DFT results

DFT (PBEsol) predicts that the (100) intermetallic TiCuAl2 surface [Pmn21] (6.2 Å thick film) has a mean distance to the nearest neighbour of 2.560 Å, a distance between the film's outermost nuclei of 4.498 Å and a shortest distance between two atoms of 2.423 Å. DFT (PBEsol) predicts that the (001) B20 CoSi surface (6.6 Å thick film) has a mean distance to the nearest neighbour of 2.281 Å, a distance between the film's outermost nuclei of 5.074 Å and a shortest distance between two atoms of 2.262 Å. DFT (PBE) predicts that the (001) In surface [I4/mmm] (9.1 Å thick film) has a mean distance to the nearest neighbour of 3.375 Å and a distance between the film's outermost nuclei of 6.989 Å. DFT (PBEsol) predicts that the (010) intermetallic Na6ZnSn2 surface [C2/m] (8.1 Å thick film) has a mean distance to the nearest neighbour of 2.910 Å, a distance between the film's outermost nuclei of 5.980 Å and a shortest distance between two atoms of 2.535 Å. r2SCAN meta-GGA gives the (110) zinc-blende MgO surface (6.5 Å thick film) a mean distance to the nearest neighbour of 1.905 Å, a distance between the film's outermost nuclei of 4.737 Å and a shortest distance between two atoms of 1.868 Å. DFT (PBEsol) predicts that the (100) surface of SiO2 [Pna21] (5.1 Å film) has a mean distance to the nearest neighbour of 1.621 Å, a distance between the film's outermost nuclei of 2.489 Å and a shortest distance between two atoms of 1.602 Å. DFT (PBEsol) predicts that the (001) face of titanium nitride TiN (8.4 Å thick film) has a mean distance to the nearest neighbour of 2.025 Å, a distance between the film's outermost nuclei of 6.394 Å and a shortest distance between two atoms of 1.952 Å. DFT-LDA predicts that the (11-20) face of vanadium molybdenum nitride VMoN2 [P63/mmc] (6.9 Å thick film) has a mean distance to the nearest neighbour of 1.989 Å, a distance between the film's outermost nuclei of 5.415 Å and a shortest distance between two atoms of 1.925 Å. PBE+D3(BJ) predicts that a two-dimensional (2D) nanosheet of ε-InSe (3 layers thick) has a mean distance to the nearest neighbour of 2.656 Å, a height between the outermost atoms of 21.97 Å and a mean spacing of the layers of 8.302 Å. DFT-LDA predicts that the (001) face of manganese molybdenum oxide MnMoO4 [P2/c] (4.7 Å thick film) (remark: not the ground state) has a mean distance to the nearest neighbour of 1.837 Å, a distance between the film's outermost nuclei of 3.985 Å and a shortest distance between two atoms of 1.809 Å. DFT (PBE) predicts that the (110) intermetallic NiCuAl2 surface [P4/mmm] (6.2 Å thick film) has a mean distance to the nearest neighbour of 2.497 Å, a distance between the film's outermost nuclei of 4.281 Å and a shortest distance between two atoms of 2.416 Å. DFT (PBE) predicts that the (110) W surface (11.3 Å thick film) has a mean distance to the nearest neighbour of 2.702 Å, a distance between the film's outermost nuclei of 8.842 Å and a shortest distance between two atoms of 2.688 Å. PBE+D3(BJ) gives a two-dimensional (2D) nanosheet of Sn5S3Se7 [Cm] (layer number N = 1) a mean distance to the nearest neighbour of 2.659 Å, a height between the outermost atoms of 3.505 Å, a lattice constant a of 3.788 Å and a lattice constant b of 32.61 Å. DFT (PBEsol) predicts that the (11-20) face of indium gallium zinc oxide InGaZnO4 [R3m] (5.0 Å thick film) has a mean distance to the nearest neighbour of 1.936 Å, a distance between the film's outermost nuclei of 3.550 Å and a shortest distance between two atoms of 1.839 Å. DFT (PBE) gives the (001) scheelite-type CaMoO4 surface [I41/a] (11.6 Å thick film) a mean distance to the nearest neighbour of 1.889 Å, a distance between the film's outermost nuclei of 10.58 Å and a shortest distance between two atoms of 1.760 Å. r2SCAN meta-GGA predicts that the (111) face of barium silicide Ba2Si [Fm-3m] (18.5 Å thick film) has a mean distance to the nearest neighbour of 3.473 Å, a distance between the film's outermost nuclei of 16.35 Å and a shortest distance between two atoms of 3.460 Å.